Calculated properties

| Compound | Symmetry | Case | Method | Remark | Result |
|---|---|---|---|---|---|
| Sn2CaSrO6 | P4/mmm | at the lattice parameters of SrPbSn2O6 | GGA-PBEsol | - | computed bandgap 1.23 eV |
| InGaAlSb3 | Imm2 | +1% biaxial strain in the (100) plane | HSE06@PBE | - | computed direct band gap 0.676 eV |
| TaMoS4 | Pm | +2.4% biaxial strain in the (001) plane, other dimensions held | DFT-LDA | - | density of states N(E) averaged over approximately EF ± 0.2 eV 0.433 states/eV per atom |
| AsSb | P4/mmm | - | GGA-PBEsol | doubtful | mean Fermi velocity ⟨vF⟩ 14.34 10⁵ m/s |